CaBi<sub>2</sub>O<sub>4</sub> in R-3m was studied in HSE06 (remark: doubtful: it includes the strain energy of another functional's geometry), where its ΔE<sub>f</sub> equals -1.65 eV per atom.

Within PBEsol, Hf<sub>2</sub>Zr<sub>2</sub>Nb<sub>3</sub>N<sub>7</sub> in C2/m is found to have a ΔE<sub>f</sub> of -1.60 eV per atom.

Within MACE-MPA-0 (machine-learned potential), Ca<sub>3</sub>AgGa<sub>3</sub>Sn<sub>2</sub> in P-62m is found to have a ΔE<sub>f</sub> of -0.46 eV per atom.

Ba<sub>4</sub>SnGeP<sub>4</sub> in P2<sub>1</sub> was studied in PBEsol, where its ΔE<sub>f</sub> equals -0.86 eV per atom.

Within HSE06, Ba<sub>2</sub>Au<sub>3</sub>Ge in Pmm2 is found to have a ΔE<sub>f</sub> of -0.66 eV per atom.

Within HSE06, AgCd<sub>2</sub>AlS<sub>4</sub> in I-42m is found to have a ΔE<sub>f</sub> of -0.85 eV per atom.

HfZr<sub>5</sub>B<sub>3</sub>N<sub>2</sub> in Cm was studied in r2SCAN, where its ΔE<sub>f</sub> equals -1.10 eV per atom.

Within r2SCAN+SOC, ZrRh<sub>3</sub>Ge<sub>2</sub> in P6<sub>3</sub>/mmc (remark: doubtful: it includes the strain energy of another functional's geometry) is found to have a ΔE<sub>f</sub> of -0.81 eV per atom.

Within r2SCAN, Al5NP4 in I-4 is found to have a ΔE<sub>f</sub> of -0.84 eV per atom.

Within HSE06, Ni6AuZn5 in P2/m (remark: doubtful: it includes the strain energy of another functional's geometry) is found to have a ΔE<sub>f</sub> of -0.19 eV per atom.

Within r2SCAN+D3(BJ), Cs<sub>2</sub>MoOCl<sub>5</sub> in I4mm (remark: doubtful: it includes the strain energy of another functional's geometry) is found to have a ΔE<sub>f</sub> of -1.92 eV per atom.

Cu<sub>8</sub>Al<sub>3</sub> in C2/m was studied in r2SCAN+SOC (remark: doubtful: it includes the strain energy of another functional's geometry), where its ΔE<sub>f</sub> equals -0.20 eV per atom.

VIr2Te4Se2 in Cm was studied in r2SCAN, where its ΔE<sub>f</sub> equals -0.40 eV per atom.

Within PBEsol, θ-Al2O3 in C2/m is found to have a ΔE<sub>f</sub> of -3.11 eV per atom. Measurements on Al2O3 (phase not stated) find a formation enthalpy of -1669.8 kJ/mol (298 K).

InGa2AlAs4 in I-4 was studied in r2SCAN, where its ΔE<sub>f</sub> equals -0.48 eV per atom.

IrCo<sub>3</sub> in P-6m2 was studied in HSE06 (remark: doubtful: it includes the strain energy of another functional's geometry), where its ΔE<sub>f</sub> equals -0.05 eV per atom.